Calculated properties

Sc5S6 [C2/m], (131) surface, ending in Sc5S6 over Sc5S6 by DFT-r2SCAN → direction-averaged surface stress (tensile positive) 1.4 N/m
Bi<sub>2</sub>GaLa<sub>7</sub>N<sub>2</sub>(001) [#139], terminated by La over Bi by r2SCAN+rVV10 → direction-averaged surface stress (tensile positive) 0.3 N/m
C<sub>4</sub>H<sub>10</sub>N<sub>2</sub>O<sub>10</sub>Zn(100) [#15], terminated by O over 2 H by r2SCAN+rVV10 → direction-averaged surface stress (tensile positive) -0.3 N/m
Sn<sub>2</sub>AuPtBa(100) [#129], terminated by Sn2AuPtBa over Sn2AuPtBa by DFT-r2SCAN → direction-averaged surface stress (tensile positive) 1.5 N/m
body-centered cubic Al(100), terminated by half a layer of Al over Al by DFT-r2SCAN → direction-averaged surface stress (tensile positive) 1.7 N/m
trigonal Bi<sub>2</sub>Cs<sub>3</sub>Br<sub>9</sub>(10-10), terminated by half a layer of CsBr over 2 Br by r2SCAN+rVV10 → direction-averaged surface stress (tensile positive) 0.0 N/m
In<sub>9</sub>Ir<sub>2</sub>Ba(11-20) [#191], terminated by half a layer of In over 2 In and BaIr<sub>2</sub>In<sub>3</sub> by DFT-r2SCAN → direction-averaged surface stress (tensile positive) 1.0 N/m
La<sub>2</sub>OSeF<sub>2</sub>(0001) [#166], terminated by F over F and La by DFT-r2SCAN → direction-averaged surface stress (tensile positive) 2.3 N/m
CuHfSiAs(100) [#129], terminated by CuHfSiAs over CuHfSiAs by DFT-r2SCAN → direction-averaged surface stress (tensile positive) 1.5 N/m
Sn<sub>2</sub>Co<sub>3</sub>(100) [#62], terminated by Sn over Co by DFT-r2SCAN → direction-averaged surface stress (tensile positive) 2.3 N/m
Ru2GdGe2(103) slab [I4/mmm, #139], outermost layer Ru, subsurface Ge by DFT-r2SCAN → direction-averaged surface stress (tensile positive) 0.8 N/m
As<sub>2</sub>Te<sub>2</sub>S(10-17) [#166], terminated by Te over As by r2SCAN+rVV10 → direction-averaged surface stress (tensile positive) 0.0 N/m
SnMgNa<sub>2</sub>(10-11) [#194], terminated by Na over NaMg by DFT-r2SCAN → direction-averaged surface stress (tensile positive) 0.4 N/m
Bi<sub>3</sub>SeS<sub>3</sub>(10-1) [#11], terminated by half a layer of Bi over SeS<sub>2</sub> by r2SCAN+rVV10 → direction-averaged surface stress (tensile positive) -0.5 N/m
Sn<sub>2</sub>Ir(111) [#225], terminated by Sn over Ir by DFT-r2SCAN → direction-averaged surface stress (tensile positive) 1.5 N/m
Cu<sub>2</sub>LiSi(111) [#225], terminated by half a layer of Li over Cu by DFT-r2SCAN → direction-averaged surface stress (tensile positive) 0.5 N/m
Zn<sub>3</sub>Yb<sub>2</sub>Ge<sub>3</sub>(010) [#12], terminated by Zn3Yb2Ge3 over Zn3Yb2Ge3 by DFT-r2SCAN → direction-averaged surface stress (tensile positive) 1.0 N/m
Mg<sub>2</sub>Si(331) [#225], terminated by Mg over Si by DFT-r2SCAN → direction-averaged surface stress (tensile positive) 0.4 N/m
Bi<sub>2</sub>Ba<sub>2</sub>O<sub>5</sub>(011) [#14], terminated by Bi over O by DFT-r2SCAN → direction-averaged surface stress (tensile positive) -0.2 N/m
4H-ZnS(11-20), terminated by ZnS over ZnS by DFT-r2SCAN → direction-averaged surface stress (tensile positive) 0.1 N/m
Pd<sub>5</sub>LaSi<sub>2</sub>(103) [#71], terminated by Si over 2 Pd by DFT-r2SCAN → direction-averaged surface stress (tensile positive) 1.9 N/m
Sc<sub>3</sub>AsSe<sub>2</sub>(010) [#71], terminated by Sc<sub>3</sub>AsSe<sub>2</sub> over Sc<sub>3</sub>AsSe<sub>2</sub> by DFT-r2SCAN → direction-averaged surface stress (tensile positive) 2.1 N/m
Ca2Pd6Ge [C2/m], (100) surface, ending in CaPd2 over Pd by DFT-r2SCAN → direction-averaged surface stress (tensile positive) 1.1 N/m
Ba<sub>2</sub>GeTe<sub>2</sub>S<sub>2</sub>(10-4) [#11], terminated by Ba<sub>0.5</sub>Te<sub>0.5</sub> (out of Ba<sub>2</sub>GeTe<sub>2</sub>S<sub>2</sub>) over half a layer of Ba<sub>2</sub>GeTe<sub>2</sub>S<sub>2</sub>, Ba<sub>1.5</sub>GeTe<sub>1.5</sub>S<sub>2</sub> (out of Ba<sub>2</sub>GeTe<sub>2</sub>S<sub>2</sub>) and Ba<sub>2</sub>GeTe<sub>2</sub>S<sub>2</sub> by r2SCAN+rVV10 → direction-averaged surface stress (tensile positive) 0.2 N/m